First-principles data

formula	symmetry	system	theory	nearest-neighbour distance dNN of Ti (neighbour: C), charge +3 [Å]	off-center displacement of Ti (charge state +3) [Å]	nearest-neighbour distance dNN of Ti (neighbour: C), charge +2 [Å]	off-center displacement of Ti (charge state +2) [Å]	nearest-neighbour distance dNN of Ti (neighbour: C), charge +1 [Å]	off-center displacement of Ti (charge state +1) [Å]
3C-SiC	#216	Ti_C defect	DFT-HSE06	2.03	1.47	2.06	1.43	2.06	1.42